Computed values

NiPdZn2 (space group P4/mmm) (ion: Zn, by: vacancy) was studied in the learned potential PET-MAD (on structures that it relaxed and DFT didn't), where its Zn vacancy migration barrier from a machine-learned potential equals 0.81 eV.